theta-Al2O3 (C2/m), N on O's site next to interstitial H, charge -1, spin 1/2, on the O site with 3 Al at a mean 1.83 Å, about Cs symmetry, nucleus: Al with 6 O at 1.82 to 2.01 Å, 4.1 Å from the atom with the most spin, mean of 2 alike / HSE06 (remark: this charge is never the stable one; the isotropic part lacks core polarization) / isotropic hyperfine parameter a for ²⁷Al: 39.8 MHz / ²⁷Al anisotropic hyperfine constant b (A∥ = a + 2b): 1.29 MHz
2H-AlN, Zn_Al–V_N pair, charge +1, spin 1/2, about Cs symmetry, nucleus: Al with 3 N at 1.84 to 1.85 Å, with the most spin, mean of 2 alike / r²SCAN on HSE06 geometries (remark: the isotropic part lacks core polarization) / isotropic hyperfine parameter a for ²⁷Al: 84.8 MHz / ²⁷Al anisotropic hyperfine constant b (A∥ = a + 2b): 13.8 MHz